DFT results

crystal & system & theory & remark & result \\
\hline
H-covered Ge(110) surface, apart from the reacting sites & reaction GeH3Cl(g) → GeH3* + Cl* (dissociative adsorption) at two bonded surface atoms (bare Ge and bare Ge), lateral cell area of 1.36 nm² & RPBE//r2SCAN+rVV10 & r2SCAN+rVV10 missed its lab check on barriers & activation energy from the adsorbed state 0.44 eV; transition-state energy relative to the separated reactants 0.63 eV; energy barrier of the reverse step 1.57 eV; effective energy barrier (largest climb from any state to any later state on the path) 0.63 eV \\
clean InAs(001)-β2(2×4) & reaction PH3(g) → PH2* + H* (dissociative adsorption) at the two atoms of one dimer (bare As and bare As), upper dimer, 2.96 nm² supercell & HSE06-D3(BJ)//r2SCAN+rVV10 & r2SCAN+rVV10 missed its lab check on barriers & activation energy from the adsorbed state 1.55 eV; transition-state energy relative to the separated reactants 0.78 eV; ΔE‡_rev (referenced to an intermediate) 1.51 eV \\
bare In0.5Ga0.5As(110) slab & etch step COF2(g) → COF (on 1 As) + F (on 1 In) (COF2 breaking its C-F bond), 1.46 nm² slab model & HSE06-D3(BJ)//r2SCAN+rVV10 & not checked against measurements; the alloy is an ordered stand-in; the path starts from an adduct; the saddle covers only a later part of the step & activation energy from the adsorbed state 0.16 eV; transition-state energy relative to the separated reactants -0.20 eV; overall reaction barrier, taken as the greatest climb from any state to one after it 0.16 eV \\
α-AlF3(01-12) with a single AlF3 ad-unit & ligand transfer F* + Zn(acac)2 → acac* + ZnF(acac), which hands acac to the added Al atom (originally bonded to 5 F), A = 1.92 nm² per surface cell & RPBE//r2SCAN+rVV10 & r2SCAN+rVV10 missed its lab check on barriers; a higher saddle may lie on the way; a lower path may exist; the barrier may be largely the molecule's release from another site; the saddle covers only part of the step & activation energy from the adsorbed state 0.98 eV; transition-state energy relative to the separated reactants 0.75 eV \\
amorphous GeSe2 & reaction Se-Se + CH3OH → Se-OCH3 + H-Se of one molecule with one Se-Se bond, at one 2.34 Å bond picked as typical, with the attacked Se bonded to 1 Se and 1 Ge, and the leaving Se to 1 Se and 1 Ge at an angle of 98° to the bond & PBE0-D3(BJ) on r2SCAN+rVV10 geometries & barely checked against measurements; a learned potential made the glass; other bonds change too; probably about 0.2 eV too low, to judge by coupled cluster on molecules & activation energy relative to the molecule's lowest-energy state next to the bond 2.39 eV \\
glassy CaMgSi2O6 & reaction Si-O + NH3 → Si-NH2 + H-O of one molecule with one Si-O bond, at a representative 1.68 Å Si–O bond, with the attacked Si coordinated by 4 O, and the leaving O by 2 Si and 1 Ca at 89° and 124° to that bond & r2SCAN on r2SCAN+rVV10 geometries & barely checked against measurements; a learned potential made the glass; other bonds change too; probably about 0.2 eV too low, to judge by coupled cluster on molecules; the search is unsure in glasses with a metal; the highest of 2 saddles; includes the molecule's move from another atom, where it may react more easily & activation energy relative to the molecule's lowest-energy state next to the bond 0.57 eV \\
Si0.5Ge0.5(100) surface with OH on the Si atom and H on the Ge atom of every dimer, on alternating sides of the dimer row & etch step (*Ge)2(*GeH)Si(OH) + H2O(g) → (*Ge)2Si(OH)2 + *GeH2 (H2O breaking the Si-Ge dimer bond), central Si with r(Si–O) = 1.66 Å and r(Si–Ge) = 2.39, 2.39, 2.46 Å before reaction, scissile bond 2.46 Å, A_cell = 1.22 nm² & HSE06-D3(BJ)//r2SCAN+rVV10 with a ωB97M-V cluster correction & r2SCAN+rVV10 missed its lab check on barriers; one random arrangement of the alloy & activation energy from the adsorbed state 1.33 eV; transition-state energy relative to the separated reactants 0.78 eV; E_a (reverse) 1.79 eV \\
RuAl(110) with 1.0 Cl per nm² on the terrace & etch step *Ru + *Cl → RuCl(g) (the Ru is an adatom, and takes Cl from the terrace), A = 1.00 nm² per surface cell & rev-vdW-DF2//r2SCAN+rVV10 & not checked against measurements; its electronic state is in doubt; r2SCAN+rVV10's magnetism here may be an artefact & E_a 0.29 eV; E_TS − E_products(ads) 0.59 eV \\
adsorbate-free RuO2(110) & reaction ZnEt2 → ZnEt* + Et* (dissociative adsorption), lateral cell area of 1.18 nm² & RPBE//r2SCAN+rVV10 & r2SCAN+rVV10 missed its lab check on barriers; a lower path may exist; its electronic state is in doubt; r2SCAN+rVV10's magnetism here may be an artefact & activation energy from the adsorbed state 0.37 eV; transition-state energy relative to the separated reactants 0.65 eV; energy barrier of the reverse step 0.85 eV; effective energy barrier (largest climb from any state to any later state on the path) 0.65 eV \\
clean ZnO(10-10) surface (wurtzite, B4) & reaction InMe3 → InMe2* + Me* (dissociative adsorption), lateral cell area of 1.34 nm² & RPBE//r2SCAN+rVV10 & r2SCAN+rVV10 missed its lab check on barriers; a lower path may exist & activation energy from the adsorbed state 0.84 eV; transition-state energy relative to the separated reactants 0.18 eV; energy barrier of the reverse step 0.76 eV \\
OH-covered a-InGaZnO4 with 6.9 OH sites per nm² & reaction O-InEt2* + H2O → O-InEt(OH)* + C2H6 (co-reactant's ligand exchange; following O-H* + InEt3 → O-InEt2* + C2H6; the grafted In is bonded to two O of the surface), lateral cell size 1.16 nm² & RPBE//r2SCAN+rVV10 & r2SCAN+rVV10 missed its lab check on barriers; one patch of a glass that a learned potential made; other bonds change too; the barrier may be largely the molecule's release from another site & activation energy from the adsorbed state 1.44 eV; transition-state energy relative to the separated reactants 1.15 eV; transition-state energy relative to the adsorbed products 1.28 eV \\
glassy HfAl2O5 & reaction Al-O + H2 → Al-H + H-O of one molecule with one Al-O bond, at the bond with the most stable TS found & r2SCAN on r2SCAN+rVV10 geometries & barely checked against measurements; a learned potential made the glass; probably about 0.2 eV too low, to judge by coupled cluster on molecules; the search is unsure in glasses with a metal & activation energy relative to the molecule's lowest-energy state next to the bond 0.19 eV \\
Al-adatom (2 × 2) structure of the clean AlN(0001) surface & reaction PH3(g) → PH2* + H* (dissociative adsorption; PH2 goes to the Al rest atom and H to the Al adatom) at an adatom and the nearest rest atom (bare Al and bare Al), lateral cell size 1.00 nm² & RPBE//r2SCAN+rVV10 & r2SCAN+rVV10 missed its lab check on barriers; a lower path may exist; one fragment hasn't reached its own site & activation energy from the adsorbed state 0.64 eV; transition-state energy relative to the separated reactants -0.07 eV \\
clean tetragonal SrTiO3(001) with TiO2 as the outermost layer & etch step *OH + *OH → *O + H2O(g) (H2O forming from OH and a neighbouring OH; once the site has reacted with 2 HCl), A = 1.21 nm² per surface cell & RPBE//r2SCAN+rVV10 & not checked against measurements; the initial surface may have a lower form & E_a 0.73 eV; E_TS − E_products(ads) 0.16 eV \\
(101) surface of α-cristobalite SiO2 with 4.9 Q³ silanols per nm² & reaction O-H* + AlH3(NEtMe2) → O-AlH2(NEtMe2)* + H2 (first ligand exchange), lateral cell size 1.63 nm² & r2SCAN+rVV10 & this method missed its lab check on barriers & activation energy from the adsorbed state 0.48 eV; transition-state energy relative to the separated reactants -0.41 eV; transition-state energy relative to the adsorbed products 1.88 eV \\
hydroxylated (-111) facet of monoclinic HfO2 carrying 2.3 terminal OH per nm², 2.3 bridging OH per nm² and 2.3 H2O per nm² & etch step *Hf + *OH + HF(g) + NH3(g) → *Hf-F + H2O(g) + NH3(g) (HF turning OH into H2O, with NH3 as the proton's relay), A = 1.31 nm² per surface cell & rev-vdW-DF2//r2SCAN+rVV10 & not checked against measurements; a higher saddle may lie on the way; the saddle covers only a later part of the step & activation energy from the adsorbed state 0.11 eV \\
otherwise clean Si(001)-2×1, strained by +3.0% in its plane & reaction SiH2Cl* → SiH2* + Cl* (decomposition of an adsorbed fragment; the group's Cl moves to a surface Si atom that is three or more bonds from its site, and its Si atom bonds to a surface Si atom that is two bonds from its site) at the two atoms of one dimer (Si-SiH2Cl and Si-Cl), 2.51 nm² cell & HSE06-D3(BJ)//r2SCAN+rVV10 & r2SCAN+rVV10 missed its lab check on barriers; a bare dimer is flat rather than buckled in some state; on this stretched face a flat dimer may be lower; the path was followed in a higher electronic state; the reference surface relaxed to a lower form & E_a 0.83 eV \\
glassy Hf2Si2O5N2 & reaction Hf-N + H2 → Hf-H + H-N of one molecule with one Hf-N bond, at the bond with the most stable TS found & r2SCAN+rVV10 & barely checked against measurements; a learned potential made the glass; probably about 0.2 eV too low, to judge by coupled cluster on molecules; the search is unsure in glasses with a metal; not counting bonds whose product is barely a minimum; the attacked bond doesn't fully break & activation energy relative to the molecule's lowest-energy state next to the bond 0.42 eV \\
AlOF in the amorphous phase & ligand transfer F* + HCOOH → HCOO* + HF, which hands HCOO to a top Al atom (originally bonded to 4 F and 2 O), A = 1.39 nm² per surface cell & RPBE//r2SCAN+rVV10 & r2SCAN+rVV10 missed its lab check on barriers; a higher saddle may lie on the way; one site of one small amorphous model; other bonds change too; the barrier may be largely the molecule's release from another site; the starting site has a lower form & activation energy from the adsorbed state 2.73 eV \\
CaF2(111) & ligand transfer F* + SiCl4 → Cl* + SiFCl3, which hands Cl to a top Ca atom (originally bonded to 7 F), 1.52 nm² cell & RPBE//r2SCAN+rVV10 & r2SCAN+rVV10 missed its lab check on barriers & reaction barrier with respect to the path's starting point 0.83 eV; E_TS − E_products(ads) 1.27 eV \\
β-Si3N4(0001) slab whose surface carries 6.0 F atoms and 6.0 NH species per nm² & ligand transfer F* + Ga(NMe2)3 → NMe2* + GaF(NMe2)2, which hands NMe2 to a top Si atom (originally bonded to 3 N and 1 F), A = 1.50 nm² per surface cell & ωB97M-V//r2SCAN+rVV10 & r2SCAN+rVV10 missed its lab check on barriers & activation energy from the adsorbed state 1.01 eV; transition-state energy relative to the separated reactants 0.25 eV; reverse reaction barrier with an intermediate as the initial state 0.72 eV; E_a,overall (largest rise from any state to a later one, incl. desorption) 1.01 eV \\
hydroxyl-covered (0001) face of hexagonal La2O3 with an areal density of 10.0 OH nm⁻² & reaction O-H* + LaCp3 → O-La(C5H5)2* + CpH (first ligand exchange), lateral cell area of 1.20 nm² & ωB97M-V//r2SCAN+rVV10 & r2SCAN+rVV10 missed its lab check on barriers; a barrierless path may exist; a higher saddle may lie on the way & activation energy from the adsorbed state 0.96 eV; transition-state energy relative to the separated reactants -1.21 eV; barrier for the back reaction of the adsorbed products 0.36 eV; E_a,overall incl. desorption (largest energy increase from any state to a later one) 1.31 eV \\
θ-TaN(0001) with Ta termination, bare & etch step CH3Cl(g) → CH3 (on 3 Ta) + Cl (on 3 Ta) (CH3Cl breaking its C-Cl bond), A = 0.89 nm² per surface cell & rev-vdW-DF2//r2SCAN+rVV10 & not checked against measurements; its electronic state is in doubt; the surface is metastable, as it has a lower form & activation energy from the adsorbed state 0.02 eV; transition-state energy relative to the separated reactants -0.93 eV; E_b,rev 3.25 eV \\
Mo(110) clean surface & reaction CoCp2 → Co(C5H5)* + C5H5* (dissociative adsorption), lateral cell area of 1.12 nm² & RPBE//r2SCAN+rVV10 & r2SCAN+rVV10 missed its lab check on barriers; a higher saddle may lie on the way; crowded by its periodic images; the saddle covers only a later part of the step; the saddle covers only part of the step & barrier height with respect to an intermediate 0.71 eV; transition-state energy relative to the separated reactants -0.89 eV; reverse reaction barrier, largest minimum-to-saddle-point rise 1.82 eV \\